Simulation summary

formula & symmetry & system & experiment & method & remark & result \\
\hline
Fe$_5$Co$_6$Si & Immm & neutral Co vacancy defect (14-fold site), 24-site supercell & - & HSE06 & - & density of states within about 0.4 eV of the Fermi level 0.137 states/eV per atom; spin polarisation near the Fermi level 66.97 %; net spin moment of the cell 49 μB; largest spin moment on one atom 3.323 μB \\
wurtzite magnesium selenide & P6$_3$mc & - & MgSe (zinc blende, F-43m): band gap 4.05 eV (300 K) & HSE06@PBE & - & computed widest gap near the Fermi level 3.642 eV; computed gap between filled and empty levels 3.642 eV \\
BaAuZnIn & R3m & (11-20) surface plane, d$_{slab}$ = 11.4 Å & - & optPBE-vdW & doubtful: it includes the strain energy of another functional's geometry & surface energy 0.61 J/m² \\
copper metasilicate (CuSiO$_3$) & Pmma & Nb replacing Si, 12.5% Nb substitution & - & r²SCAN & not the ground state & net spin moment of the cell 7 μB; largest spin moment on one atom 0.683 μB \\
MgLa$_2$Zn$_3$In$_4$ & C222 & Ag replacing In (site 2 of 3), 1 out of 12 & - & LDA & - & density of states within about 0.4 eV of the Fermi level 0.368 states/eV per atom \\
LaAuS2 & R-3m & (10-10) surface, 7.7 Å film & - & HSE06 & - & surface energy 0.69 J/m² \\
ordered Sn$_{0.125}$Ge$_{0.75}$Si$_{0.125}$ & I-4 & - & - & GFN1-xTB (tight binding) & - & volume 24.7 Å³ per atom \\
NbPtS$_3$Se & Pm & neutral S vacancy defect (site 3 of 3), 24-site supercell & - & rev-vdW-DF2 & - & density of states within about 0.4 eV of the Fermi level 0.299 states/eV per atom \\
barium monoxide (BaO) & - & (10-10) thin film, thickness of about 8 Å, with substitution of the outermost Ba by Sr & - & r²SCAN & - & electron affinity 1.27 eV \\
MgCr$_2$Te$_4$ & I4$_1$/amd & - & - & r²SCAN & - & largest spin moment on one atom 3.262 μB \\
cesium tribromide (CsBr$_3$) & R-3m & (11-20) surface plane, d$_{slab}$ = 9.6 Å & - & HSE06 & - & ionization energy 6.96 eV \\
RuIrCo$_3$ & - & (010) thin film, thickness ≈ 7 Å, indices referred to the ordered cell & - & optPBE-vdW & - & density of states within about 0.2 eV of the Fermi level 1.586 states/eV per atom; spin polarisation near the Fermi level -18.26 %; largest spin moment on one atom 1.390 μB \\
CaPd$_4$Sn$_2$ & I4/mcm & - & - & r²SCAN & - & lattice constant a 7.955 Å; lattice constant c 8.661 Å; density 8.523 g/cm³; mean distance to the nearest neighbour 2.732 Å; shortest distance between two atoms 2.665 Å \\
Sc$_3$In$_2$Te$_6$ & C2/m & (010) surface plane, d$_{slab}$ = 12.3 Å & - & r2SCAN+rVV10+SOC & - & work function 5.09 eV \\
2H delafossite cuprous aluminate & - & Te replacing Al, 1 out of 8 & - & LDA & doubtful: it includes the strain energy of another functional's geometry & substitution energy 10.44 eV \\
La5NO2S4 & C2/m & - & - & PBEsol & - & hole mass (harmonic mean over directions) 1.912 m_e \\